| formula | space group | system | functional | remark | average outward breathing displacement of the defect's nearest neighbours [angstrom] | max. displacement of host atoms [angstrom] |
|---|---|---|---|---|---|---|
| SnCdNa2O4 | P2/m | neutral sodium on the tin site, 32-atom cell | r2SCAN meta-GGA | - | 0.261 | 0.341 |
| Sn2Ba2Sb3 | P-1 | neutral antimony monovacancy (site 2 of 3), 28-atom cell | DFT (PBEsol) | - | -0.433 | 1.061 |
| W4Nb3 | R-3m | neutral tungsten on the niobium site (next to 4 Nb and 4 W), 28-atom cell | r2SCAN meta-GGA | - | -0.016 | 0.021 |
| MoLa2LiO6 | P2_1/c | neutral lithium monovacancy, 40-atom cell | HSE06 hybrid DFT | - | 0.119 | 0.176 |
| RhIrMo2 | Pmm2 | neutral molybdenum on the rhodium site, 32-atom cell | r2SCAN meta-GGA | - | 0.016 | 0.041 |
| SnNiMg14 | P-6m2 | neutral nickel on the magnesium site (next to 10 Mg, 1 Ni and 1 Sn), 32-atom cell | r2SCAN meta-GGA | - | -0.090 | 0.403 |
| Al4Ga4As7Sb | Cm | neutral arsenic monovacancy (site 1 of 7), 32-atom cell | r2SCAN meta-GGA | - | -0.177 | 0.585 |
| InPd3Ba2 | R-3m | neutral palladium monovacancy, 24-atom cell | r2SCAN meta-GGA | - | 0.017 | 0.363 |
| Pb6S5Se | P-3m1 | neutral S vacancy (site 1 of 3), 36-atom cell | r2SCAN meta-GGA | - | -0.071 | 0.080 |
| Ti8CN4 | R-3m | neutral N vacancy (site 2 of 2), 26-atom cell | r2SCAN meta-GGA | - | 0.046 | 0.073 |
| In9GaSn2 | P4/mmm | neutral Sn-on-In antisite (site 2 of 4), 24-atom cell | r2SCAN meta-GGA | - | 0.002 | 0.016 |
| MnBiS2Cl | Pnma | neutral Cl vacancy, 40-atom cell | r2SCAN meta-GGA | not the ground state | 0.251 | 0.261 |
| Nb3V2N5 | P-6m2 | neutral Nb vacancy (site 1 of 2), 40-atom cell | r2SCAN meta-GGA | - | 0.059 | 0.162 |
| SrMgPd2Ga | I-4m2 | neutral Pd vacancy, 25-atom cell | r2SCAN meta-GGA | - | 0.004 | 0.202 |
| Ga2PdRhLa | P4/nmm | neutral rhodium monovacancy, 30-atom cell | r2SCAN meta-GGA | - | -0.190 | 0.209 |
| Mo2TaN3 | P-31m | neutral nitrogen monovacancy, 36-atom cell | r2SCAN meta-GGA | - | 0.006 | 0.067 |
| Pt5Rh3 | C2 | neutral rhodium monovacancy (next to 8 Pt and 4 Rh), 32-atom cell | r2SCAN meta-GGA | - | -0.048 | 0.059 |
| TaMoS2Se2 | P-6m2 | neutral sulfur monovacancy, 24-atom cell | r²SCAN+D3(BJ) | - | 0.180 | 0.439 |
| Ni3Ti3HfSi5 | Pm | neutral silicon monovacancy (next to 2 Hf, 6 Si and 4 Ti), 24-atom cell | r2SCAN meta-GGA | - | -0.019 | 0.249 |
| AlB2-type ThSi2 | - | neutral thorium monovacancy, 24-atom cell | r2SCAN meta-GGA | - | -0.030 | 0.037 |
| Bi3Pd12Pt | P4/mmm | neutral platinum on the bismuth site (site 2 of 2), 32-atom cell | r2SCAN meta-GGA | - | -0.051 | 0.129 |
| AgBaSi | Immm | neutral barium monovacancy, 24-atom cell | r2SCAN meta-GGA | - | 0.014 | 0.222 |
| Pd4Y3Mg | P4/mmm | neutral yttrium on the magnesium site, 32-atom cell | r2SCAN meta-GGA | - | 0.019 | 0.083 |
| GeSi2 | P2/m | neutral germanium monovacancy (site 2 of 2), 48-atom cell | r2SCAN meta-GGA | - | -0.161 | 0.268 |
| BaFeRhAs2 | I-4m2 | neutral Fe vacancy, 25-atom cell | r2SCAN meta-GGA | - | -0.003 | 0.093 |
| Ti2Zr2HfN5 | Immm | neutral zirconium monovacancy, 50-atom cell | r2SCAN meta-GGA | - | 0.060 | 0.135 |
| Al2In2N3P | Pm | neutral phosphorus monovacancy (next to 2 Al and 2 In), 32-atom cell | r2SCAN meta-GGA | - | -0.261 | 0.768 |
| AlB4P3As2 | R3m | neutral aluminum monovacancy, 70-atom cell | r2SCAN meta-GGA | - | -0.313 | 0.672 |
| Ga4Pd3IrY2 | P-4m2 | neutral gallium monovacancy (site 3 of 3), 30-atom cell | r2SCAN meta-GGA | - | -0.435 | 1.246 |
| Zn2CdS2Te | P3m1 | neutral zinc monovacancy (next to 3 S and 1 Te), 24-atom cell | r2SCAN meta-GGA | - | -0.030 | 0.264 |
| Al3Zn2La2 | P2_1/m | neutral aluminum monovacancy (9-fold site), 28-atom cell | r2SCAN meta-GGA | - | 0.074 | 0.401 |
| Al3Ga4As7 | Imm2 | neutral gallium monovacancy (site 2 of 4), 28-atom cell | DFT (PBEsol) | - | -0.219 | 0.277 |